Calculated properties

Formula & Case & Theory & Remark & Result \\
\hline
gas-phase reaction SiH(NMe2)3 + HF → SiF(NMe2)3 + H2 & - & CCSD(T)//PBE0-D3(BJ) & - & reaction enthalpy at 298 K -154.1 kJ/mol \\
the gas-phase insertion WOF4 + SiH2 → WO(SiH2F)F3 & - & r2SCAN-D4//ωB97X-D3(BJ) & the same calculation in ωB97M-V missed its lab check on transition metals' reaction enthalpies & reaction enthalpy at 298 K -228.5 kJ/mol \\
gas-phase reaction CH3CH(OH)CH2NCH2 → CH2CHCH2NCH2 + H2O & - & PBE0-D3(BJ) & not checked against measurements & reaction enthalpy at 298 K 79.2 kJ/mol; reaction entropy at 298 K and 1 bar 159 J/(mol K) \\
the gas-phase reaction Ti(NHMe)4 → TiH(NHMe)3 + HN=CH2 & - & CCSD(T)//PBE0-D3(BJ) & not checked against measurements & reaction enthalpy at 298 K 201.4 kJ/mol \\
gas-phase reaction TaHBr4 → TaBr3 + HBr & - & ωB97M(2)//PBE0-D3(BJ) & not checked against measurements; a ground state's spin is unsure & reaction enthalpy at 298 K 250.4 kJ/mol \\
the gas-phase reaction MoHI2 → MoI + HI & - & r2SCAN-D4//PBE0-D3(BJ) & not checked against measurements & reaction enthalpy at 298 K 200.4 kJ/mol \\
gas-phase reaction RuF5 → RuF4 + F & - & ωB97M-V//PBE0-D3(BJ) & not checked against measurements & reaction enthalpy at 298 K 243.8 kJ/mol \\
gas-phase reaction MoOF4 + SiF(OSiH3)3 → Mo(OSi(OSiH3)3)F5 & second reactant: a molecular model of a fluoride; surface modeled: silica & PW6B95-D3(BJ)//ωB97X-D3(BJ) & not checked against measurements & reaction enthalpy at 298 K 32.2 kJ/mol \\
gas-phase reaction HfI4 + Si(OH)3(Si(OH)3) → Hf(Si(OH)3)I3 + SiI(OH)3 & second reactant: a molecular model of an oxygen vacancy, which is an Si-Si bond; surface modeled: silica & PBE0-D3(BJ)//ωB97X-D3(BJ) & not checked against measurements; the pair has a much lower bound form, so the molecule may stay on the site instead; the new group bends back onto the metal, which a surface may not allow & reaction enthalpy at 298 K 85.5 kJ/mol \\
gas-phase reaction SbH2Et → SbH3 + C2H4 & - & CCSD(T)//PBE0-D3(BJ) & not checked against measurements & reaction enthalpy at 298 K 99.9 kJ/mol \\
gas-phase reaction Al(CH3)2Cp → Al(CH2)Cp + CH4 & - & optB88-vdW//PBE0-D3(BJ) & not checked against measurements & reaction enthalpy at 298 K 215.1 kJ/mol \\
homogeneous gas reaction in which Ga(CH$_{3}$)$_{3}$ and AlI$_{3}$ swap ligands to yield Ga(CH$_{3}$)$_{2}$I and Al(CH$_{3}$)I$_{2}$ & - & r2SCAN-D4//ωB97X-D3(BJ) & not checked against measurements & reaction enthalpy at 298 K -30.3 kJ/mol \\
gas-phase reaction Mo(EtCp)(CO)2(NO) + NH3 → Mo(NH2)(CO)2(NO) + EtCpH & - & ωB97M-V//PBE0-D3(BJ) & not checked against measurements & reaction enthalpy at 298 K 214.6 kJ/mol; Gibbs energy of reaction at 298 K and 1 bar 198 kJ/mol; Gibbs energy of reaction at 500 K and 1 bar 185 kJ/mol; Gibbs energy of reaction at 700 K and 1 bar 172 kJ/mol \\
gas-phase oxidative addition WCp2 + SiH4 → WH(SiH3)Cp2 & - & PW6B95-D3(BJ)//ωB97X-D3(BJ) & the same calculation in ωB97M-V missed its lab check on transition metals' reaction enthalpies; strong spin-orbit coupling is left out & reaction enthalpy at 298 K -196.8 kJ/mol \\
gas-phase reaction PH2(tBu) + H2O → PH2(OH) + isobutane & - & r2SCAN-D4//PBE0-D3(BJ) & not checked against measurements & reaction enthalpy at 298 K -7.4 kJ/mol \\
the gas-phase reaction Rh(C2H4)2(acac) → Rh(C2H4)(acac) + C2H4 & acac: acetylacetonate & CCSD(T)//PBE0-D3(BJ) & not checked against measurements & reaction enthalpy at 298 K 184.6 kJ/mol \\
the gas-phase reaction Y(OMe)3 + NH3 → Y(NH2)(OMe)2 + MeOH & - & CCSD(T)//PBE0-D3(BJ) & not checked against measurements & reaction enthalpy at 298 K 78.7 kJ/mol \\
the gas-phase reaction Sn(OiPr)4 → SnH(OiPr)3 + Me2CO & - & ωB97M(2)//PBE0-D3(BJ) & not checked against measurements & reaction enthalpy at 298 K 82.0 kJ/mol \\
gas-phase protolysis Rh(acac)(cod) + HCOOH → Rh(HCOO)(cod) + Hacac & Hacac: acetylacetone (enol), acac: acetylacetonate, cod: 1,5-cyclooctadiene & ωB97M-V//ωB97X-D3(BJ) & this method missed its lab check on transition metals' reaction enthalpies & reaction enthalpy at 298 K 39.6 kJ/mol; Gibbs energy of reaction at 100 °C and 1 bar 32.3 kJ/mol; Gibbs energy of reaction at 200 °C and 1 bar 30.0 kJ/mol; Gibbs energy of reaction at 300 °C and 1 bar 27.7 kJ/mol; Gibbs energy of reaction at 400 °C and 1 bar 25.4 kJ/mol \\
gas-phase reaction Ir(Me-amd)(CO)2 + NH3 → Ir(NH2)(CO)2 + HMe-amd & Me-amd: N,N'-dimethylacetamidinato & r2SCAN-D4//PBE0-D3(BJ) & not checked against measurements & reaction enthalpy at 298 K 111.1 kJ/mol \\
gas-phase reaction Hf(MeCp)2Me(OMe) + H2O → Hf(MeCp)Me(OH)(OMe) + MeCpH & - & ωB97M-V//PBE0-D3(BJ) & not checked against measurements & reaction enthalpy at 298 K 13.1 kJ/mol; Gibbs energy of reaction at 298 K and 1 bar -6 kJ/mol; Gibbs energy of reaction at 500 K and 1 bar -20 kJ/mol; Gibbs energy of reaction at 700 K and 1 bar -33 kJ/mol \\
protonolysis reaction AlH(CH$_{3}$)$_{2}$(g) + HI(g) → Al(CH$_{3}$)$_{2}$I(g) + H$_{2}$(g) & - & PW6B95-D3(BJ)//ωB97X-D3(BJ) & - & reaction enthalpy at 298 K -149.7 kJ/mol \\
gas-phase reaction B(OEt)3 + NH3 → B(NH2)(OEt)2 + EtOH & - & CCSD(T)//PBE0-D3(BJ) & not checked against measurements & reaction enthalpy at 298 K 40.7 kJ/mol \\
gas-phase oxidative insertion of Rh(Me-amd)(CO)$_{2}$ into SiH$_{4}$ to form RhH(Me-amd)(SiH$_{3}$)(CO)$_{2}$ & Me-amd: N,N'-dimethylacetamidinate & ωB97M-V//ωB97X-D3(BJ) & this method missed its lab check on transition metals' reaction enthalpies & reaction enthalpy at 298 K -14.3 kJ/mol; Gibbs energy of reaction at 100 °C and 1 bar 36.8 kJ/mol; Gibbs energy of reaction at 200 °C and 1 bar 50.9 kJ/mol; Gibbs energy of reaction at 300 °C and 1 bar 64.8 kJ/mol; Gibbs energy of reaction at 400 °C and 1 bar 78.6 kJ/mol \\